First-principles data

formula	symmetry	case	method	remark	result
ScAlN2	R3m	-	DFT (PBEsol)	-	lowest optical phonon at the zone centre (negative if imaginary) 161.6 cm⁻¹; mean lattice thermal conductivity at 300 K 75.48 W/(m K); lattice thermal conductivity across the c axis at 300 K 88.94 W/(m K); lattice thermal conductivity along the c axis at 300 K 48.56 W/(m K); mean lattice thermal conductivity at 300 K with a single isotope of each element 75.53 W/(m K)
ordered RbLiSe₀.₅Te₀.₅	P4mm	-	DFT (r2SCAN)	-	formation energy -1.32 eV/atom
GeZn₂	Fm3̄m	constrained to the Zn₂Si lattice	hybrid DFT (HSE06)	-	lowest optical phonon at the zone centre (negative if imaginary) 145.9 cm⁻¹
Fe₅W₃	P4/mmm	at 1.5 GPa	DFT (r2SCAN)	-	lattice constant a 2.986 Å; lattice constant c 11.68 Å; density 13.25 g/cm³; mean distance to the nearest neighbour 2.543 Å; shortest distance from W to its first shell of neighbours 2.584 Å; longest distance from W to its first shell of neighbours 3.039 Å
GaIn₄Pd	P4/mmm	-	DFT (r2SCAN)	-	Drude plasma energy (mean over directions) 6.580 eV; Drude plasma energy (in the basal plane) 6.641 eV; Drude plasma energy (along c) 6.457 eV; resistivity times mean free path, ρλ (mean over directions) 12.78 10⁻¹⁶ Ω m²; resistivity times mean free path, ρλ (in the basal plane) 12.53 10⁻¹⁶ Ω m²; resistivity times mean free path, ρλ (along c) 13.29 10⁻¹⁶ Ω m²
HfMgO₆Sc₂	R3	-	BLYP	-	theoretical smallest direct gap 4.481 eV
LiNaO₄Te	I4̄	+2.4% [110] uniaxial strain, lateral dimensions fixed	B3LYP	without LO-TO splitting	highest zone-center phonon frequency 782 cm-1
CIrMgNi₂	P4/mmm	-	LDA (VWN)	-	density of states within about 0.2 eV of the Fermi level 0.557 states/eV per atom
ordered Cs₀.₅Rb₁.₅KAs	P3m1	-	DFT (PBEsol)	-	elastic constant C33 25.10 GPa; elastic constant C44 5.42 GPa; Poisson's ratio (Hill average) 0.289; longitudinal speed of sound in a polycrystal 2.579 km/s; transverse speed of sound in a polycrystal 1.404 km/s; elastic Debye temperature 135.9 K
NiSiZn	P4₂/mmc	-	DFT (LDA)	-	formation energy -0.22 eV/atom
CuPdPtTa	I4̄m2	-	r2SCAN+SOC	-	volume 14.7 Å³/atom
CuGa₂Ni	I4̄m2	-	SCAN+rVV10	-	density of states within about 0.2 eV of the Fermi level 0.309 states/eV per atom; mean Fermi velocity 7.279 10⁵ m/s
Cs2BaMnBr6	P-3m1	on the lattice of Cs2SrMnBr6	DFT (LDA)	-	largest spin moment on one atom 4.591 μB
InFeB2O6	R-3	+2% uniaxial strain along [11-20]	PBEsol+DMFT	not the ground state	largest lasting moment of a d shell in the paramagnet 4.741 μB; largest instantaneous moment of a d shell 4.764 μB
MgLaMn2Al	F222	-	PBEsol+DMFT	-	theoretical band gap 0.00 eV
Bi₂SnZn	I4̄2d	-	r2SCAN+SOC	-	density of states within about 0.2 eV of the Fermi level 0.114 states/eV per atom
CGeNbTi	P6₃mc	-	DFT (r2SCAN)	-	volume 13.8 Å³/atom
MoPd₄	I4/m	+3% (001) biaxial strain, out-of-plane dimension fixed	hybrid DFT (HSE06)	-	density of states within about 0.2 eV of the Fermi level 0.643 states/eV per atom; energy relative to the unstrained cell 33.56 meV/atom; mean in-plane stress, positive in tension 11.16 GPa
CdLiRbS₂	I4̄m2	-	PET-OMat-S (machine-learned potential)	-	formation energy -1.06 eV/atom
3R-MoSSe	R3m	+1.5% biaxial strain in the (0001) plane	GFN1-xTB (tight binding)	doubtful: it relaxed to a cell whose proportions differ from the given one's by over 8%	theoretical smallest direct gap 1.154 eV
F₆SbSc	C2/m	-	DFT (r2SCAN)	-	formation energy -3.27 eV/atom
AuCuF₄	C2/m	-	r2SCAN+D3(BJ)	doubtful: two programs disagree under rVV10	theoretical band gap 0.94 eV
ordered Sn₀.₅Si₀.₅O₂	Cmmm	at 5 GPa	evGW@r2SCAN	-	theoretical smallest direct gap 5.690 eV
CN₄Si₂	Aea2	+1.2% strain applied along the [100] axis	r2SCAN+rVV10	-	energy relative to the unstrained cell 0.804 meV/atom; uniaxial stress, positive in tension 1.644 GPa
P₃PdZr₂	P4̄m2	-	DFT (r2SCAN)	-	formation energy -1.02 eV/atom
Ni₂W	Immm	-	GAM	-	volume 12.3 Å³/atom
Al₅Co	P4/mmm	-	DFT (r2SCAN)	-	volume 14.4 Å³/atom
Nb₂TaW₂	I4/mmm	-	DFT (r2SCAN)	-	resistivity times mean free path, ρλ (along c) 8.758 10⁻¹⁶ Ω m²
InOPb₃	Pm3̄m	-	DFT (PBEsol)	-	density of states within about 0.2 eV of the Fermi level 0.331 states/eV per atom
HfO₄Sn	Pmmm	-	HISS	-	theoretical smallest direct gap 5.086 eV
In2Al5As4P3	R3m	-1% biaxial strain in the (0001) plane	DFT (r2SCAN)	without LO-TO splitting	highest zone-center phonon frequency 453 cm-1
L12 Ir₃Nb	-	+1% strain applied along the [111] axis	DFT (r2SCAN)	-	lowest optical phonon at the zone centre (negative if imaginary) 131.5 cm⁻¹